Within r2SCAN+rVV10, Rb2AuBi (Cmcm) is found to have an unsigned quadrupole coupling constant (QCC) of Bi of 371 MHz and a position of the highest-frequency peak in the bismuth NQR spectrum of 61.7 MHz.

Within r2SCAN, La8RuAg2C (P-1, triclinic) is found to have a worst-axis resistivity scaling figure of merit ρ_0 × λ of 40.2 ×10⁻¹⁶ Ω m² and a charge-current spin polarization P_j of 6 %.

potassium orthogermanate (P21/c, monoclinic) was studied in r2SCAN, where its average Bader charge of K equals 0.83 e, its average Bader charge of Ge equals 2.33 e and its average Bader charge of O equals -1.41 e.

Within r2SCAN+U, BaCe2O4 (Pnma, orthorhombic) is found to have a DOS effective mass m_d* of the conduction band of 0.51 m0, a conduction band effective density of states N_c at 300 K of 9.2e+18 per cm³, an energy of the next same-spin conduction band above the lowest conduction band of 0.37 eV, an energy separation to the opposite-spin conduction band minimum of 0.14 eV, an effective mass of holes of 28 m0 and a valence-band density-of-states effective mass of 17 m0.